[PBE0-D3(BJ)//ωB97X-D3(BJ)] gas-phase ion-pair formation e⁻ + SiF2(OtBu) → SiF(OtBu)⁺ + F⁻ + e⁻ (remark: not checked against measurements): 0 K thermochemical limit for the reaction = 10.22 eV
[PBE0-D3(BJ)//ωB97X-D3(BJ)] the gas-phase dissociative electron attachment e⁻ + SiH2(nBu) → SiH(nBu) + H⁻ (remark: not checked against measurements): 0 K thermochemical limit for the reaction = 2.29 eV
[CCSD(T)//ωB97X-D3(BJ)] the gas-phase ion-pair formation e⁻ + NbMe3 → NbMe2⁺ + CH3⁻ + e⁻ (remark: not checked against measurements): 0 K thermochemical limit for the reaction = 9.44 eV
[r2SCAN-D4//ωB97X-D3(BJ)] gas-phase dissociative ionization e⁻ + SiH(NHMe) → Si(NHMe) + H⁺ + 2 e⁻ (remark: not checked against measurements): 0 K thermochemical limit for the reaction = 16.68 eV
[ωB97M-V//ωB97X-D3(BJ)] the gas-phase dissociative electron attachment e⁻ + c-C2H4O → C2H3O (SMILES [CH]1CO1) + H⁻, parent molecule: ethylene oxide (remark: not checked against measurements): 0 K thermochemical limit for the reaction = 3.65 eV
[B2GP-PLYP-D3(BJ)//ωB97X-D3(BJ)] gas-phase ion-pair formation e⁻ + MeSH → SMe⁺ + H⁻ + e⁻, parent molecule: methanethiol (remark: not checked against measurements): 0 K thermochemical limit for the reaction = 12.17 eV
[r2SCAN-D4//ωB97X-D3(BJ)] gas-phase dissociative electron attachment e⁻ + AlMe3(OH2) → AlMe2(OH2)⁻ (as loosely held pieces) + CH3 (remark: not checked against measurements): 0 K thermochemical limit for the reaction = 2.76 eV
[CCSD(T)//ωB97X-D3(BJ)] dissociative attachment of a free electron to InCl2(NH2) (gas phase, products InCl(NH2)⁻ and Cl) (remark: not checked against measurements): 0 K thermochemical limit for the reaction = 1.23 eV